First-principles data

Within r2SCAN, BaAl2HfO6 (P4/mmm) is found to have an enthalpy of formation of -3.19 eV atom⁻¹.
Within PBE, ordered Ti0.75Zr0.25O2 (Pmm2) (remark: doubtful: it includes the strain energy of another functional's geometry) is found to have an enthalpy of formation of -3.13 eV atom⁻¹.
Within MACE-MPA-0+D3(BJ) (machine-learned potential), ordered Ga0.8Al0.2Sb (I-4m2) is found to have an enthalpy of formation of -0.11 eV atom⁻¹.
Within SevenNet-l3i5 (machine-learned potential), W4Ag (I4/mmm) (remark: doubtful: it relaxed to a cell whose proportions differ from the given one's by over 8%) is found to have an enthalpy of formation of 0.39 eV atom⁻¹.